First-principles data

At the r2SCAN level, γ-iron disilicide shows an absorption length at 30.4 nm (TDDFT) of 62.6 nm, an absorption length at 58.4 nm (TDDFT) of 16.0 nm, a TDDFT reflectance at 30.4 nm of 0.38 % and a TDDFT reflectance at 58.4 nm of 19.8 %.